compound  symmetry  system  method  remark  result
Zr4CN3  R-3m  +1.5% shear strain between [0001] and [1-100]  SCAN+rVV10  -  density of states within about 0.2 eV of the Fermi energy 0.293 states/eV per atom
YNb2Al4  I4/mmm  -  LDA (VWN)  -  density of states within about 0.2 eV of the Fermi energy 0.568 states/eV per atom
SnFe3Ge2  P6/mmm  -1.5% uniaxial strain along [11-20]  r2SCAN  -  density of states within about 0.2 eV of the Fermi energy 0.534 states/eV per atom; near-EF spin polarization -2.93 %; highest spin magnetic moment among all atomic sites 2.388 μ_B; elastic strain energy 2.174 meV atom⁻¹; uniaxial stress (tension positive) -3.177 GPa
CSi4  I-4m2  -  LDA  -  density of states within about 0.2 eV of the Fermi energy 0.100 states/eV per atom
antiperovskite Sc3SnC  -  -  HSE06  -  density of states within about 0.2 eV of the Fermi energy 0.415 states/eV per atom
ordered Ti0.5Hf0.5N  R-3m  -  r2SCAN  -  density of states within about 0.2 eV of the Fermi energy 0.393 states/eV per atom; avg. Fermi velocity vF 6.460 10⁵ m/s; directionally averaged bare plasma frequency 7.099 eV; basal-plane Drude plasma energy ħω_p 7.436 eV; Drude ħω_p (c-axis component) 6.370 eV; direction-averaged ρλ 7.300 10⁻¹⁶ Ω m²
BaIrGe2  R-3m  -  HSE12s  -  density of states within about 0.2 eV of the Fermi energy 0.554 states/eV per atom; avg. Fermi velocity vF 4.822 10⁵ m/s
δ-Al3Ni2  -  under +2.25% shear between [0001] and [11-20]  HSE06  -  density of states within about 0.2 eV of the Fermi energy 0.206 states/eV per atom; elastic strain energy 2.132 meV atom⁻¹; shearing stress (τ) 2.290 GPa
Zn3Al2  I4/mmm  -  HSE06  -  density of states within about 0.2 eV of the Fermi energy 0.251 states/eV per atom
Fe4HfSi3  P4/mmm  biaxial ε∥ = -3%, (001) plane  r2SCAN  doubtful: the average over energy may be far from the value at the Fermi level itself, and can even change the other way  density of states within about 0.2 eV of the Fermi energy 0.301 states/eV per atom
CoPtSi4  P4/mmm  at 9 GPa  r2SCAN  -  density of states within about 0.2 eV of the Fermi energy 0.209 states/eV per atom; directionally averaged bare plasma frequency 5.263 eV; basal-plane Drude plasma energy ħω_p 5.426 eV; Drude ħω_p (c-axis component) 4.923 eV; direction-averaged ρλ 15.50 10⁻¹⁶ Ω m²; in-plane ρ0 × λ (⊥ c) 15.11 10⁻¹⁶ Ω m²
Hf2TiVN2  Pm  -  HSE06  -  density of states within about 0.2 eV of the Fermi energy 0.296 states/eV per atom
SrNiRuGe2  I-4m2  +3% biaxial strain in the (001) plane, other dimensions held  HSE06  -  density of states within about 0.2 eV of the Fermi energy 0.294 states/eV per atom; elastic strain energy 24.62 meV atom⁻¹; average in-plane stress (tensile positive) 6.541 GPa
TaPt  Amm2  -  r²SCAN+rVV10  -  density of states within about 0.2 eV of the Fermi energy 0.739 states/eV per atom
Ag3Au5  Amm2  -  PBEsol  -  density of states within about 0.2 eV of the Fermi energy 0.305 states/eV per atom
HfZr2RuN4  P-6m2  -  r²SCAN+SOC  -  density of states within about 0.2 eV of the Fermi energy 0.459 states/eV per atom
Ta2NbTiN4  Pmm2  on the lattice of Ta2NbVN4  r²SCAN+SOC  -  density of states within about 0.2 eV of the Fermi energy 0.437 states/eV per atom
Hf3Al2B4  R32  -0.8% uniaxial strain parallel to [1-100]  HISS  -  density of states within about 0.2 eV of the Fermi energy 0.105 states/eV per atom; elastic strain energy 0.815 meV atom⁻¹; uniaxial stress (tension positive) -2.702 GPa
ScAg2Ga  P4/mmm  in the ScPd2Ga lattice  r2SCAN  -  density of states within about 0.2 eV of the Fermi energy 0.370 states/eV per atom; avg. Fermi velocity vF 6.118 10⁵ m/s; directionally averaged bare plasma frequency 5.449 eV; basal-plane Drude plasma energy ħω_p 5.959 eV; Drude ħω_p (c-axis component) 4.248 eV; direction-averaged ρλ 12.35 10⁻¹⁶ Ω m²
YSc2Rh3  P4/mmm  -  SCAN  doubtful  density of states within about 0.2 eV of the Fermi energy 0.317 states/eV per atom
Ca2GeAl  Cmcm  -  HSE06  -  density of states within about 0.2 eV of the Fermi energy 0.410 states/eV per atom
HfMoGaC  P-3m1  -  r2SCAN  -  density of states within about 0.2 eV of the Fermi energy 0.306 states/eV per atom
Eu3InO  Pm-3m  -  r2SCAN  -  density of states within about 0.2 eV of the Fermi energy 2.484 states/eV per atom; near-EF spin polarization 61.33 %; highest spin magnetic moment among all atomic sites 6.759 μ_B
GaAu2Sb  R-3m  -  PBEsol  -  density of states within about 0.2 eV of the Fermi energy 0.410 states/eV per atom; avg. Fermi velocity vF 11.10 10⁵ m/s; GH 19.84 GPa; Young's modulus E in the Hill approximation 55.77 GPa; C11 146.3 GPa; C12 83.45 GPa
Sc2HfAg  P4/mmm  -  OFR2  -  density of states within about 0.2 eV of the Fermi energy 1.073 states/eV per atom; avg. Fermi velocity vF 2.688 10⁵ m/s
La2InSi  P4/mmm  in the La2InGa lattice  HSE06  -  density of states within about 0.2 eV of the Fermi energy 0.638 states/eV per atom
Ba2CuO2F2  I4/mmm  -  PBEsol  -  density of states within about 0.2 eV of the Fermi energy 0.105 states/eV per atom
YMnF6  Fm-3m  -  LDA (VWN)  -  density of states within about 0.2 eV of the Fermi energy 0.501 states/eV per atom; near-EF spin polarization 100 %; highest spin magnetic moment among all atomic sites 3.425 μ_B
ordered Mo0.75W0.25  Pm-3n  -  HSEsol+SOC  -  density of states within about 0.2 eV of the Fermi energy 0.454 states/eV per atom
SrYAu2Ga2  P-3m1  -  LDA  -  density of states within about 0.2 eV of the Fermi energy 0.510 states/eV per atom
In2Al2NSb3  Pmm2  -  r2SCAN  -  density of states within about 0.2 eV of the Fermi energy 0.124 states/eV per atom
Zn3CoN  P4/mmm  +2% strain along the [001] axis, no transverse cell relaxation  SCAN+rVV10  -  density of states within about 0.2 eV of the Fermi energy 0.268 states/eV per atom; near-EF spin polarization -21.24 %; highest spin magnetic moment among all atomic sites 0.899 μ_B; elastic strain energy 4.843 meV atom⁻¹; uniaxial stress (tension positive) 6.149 GPa